Calculated properties

orthorhombic WPd2 (No. 71) was studied in PBEsol, where its shear modulus μ equals 123 GPa and its elastic modulus (E) equals 321 GPa. Within r²SCAN+U, monoclinic K2MnV4O12 (No. 14) is found to have a shear modulus μ of 20 GPa and an elastic modulus (E) of 49 GPa. Within r2SCAN, monoclinic Ba2V3O9 (No. 4) is found to have a shear modulus μ of 31 GPa and an elastic modulus (E) of 77 GPa. orthorhombic Cs2Mg3Te4 (No. 72) was studied in r2SCAN, where its shear modulus μ equals 10 GPa and its elastic modulus (E) equals 26 GPa. Within r2SCAN, tetragonal Ir5Ge7 (No. 107) is found to have a shear modulus μ of 67 GPa and an elastic modulus (E) of 179 GPa. monoclinic lithium trititanate (No. 11) was studied in r²SCAN+rVV10, where its shear modulus μ equals 59 GPa and its elastic modulus (E) equals 149 GPa. Fe-langasite Sr3Fe3NbSi2O14 was studied in r²SCAN+U, where its shear modulus μ equals 36 GPa and its elastic modulus (E) equals 96 GPa. Within r2SCAN, rhombohedral Ca3Cu2Al7 (No. 166) is found to have a shear modulus μ of 53 GPa and an elastic modulus (E) of 128 GPa.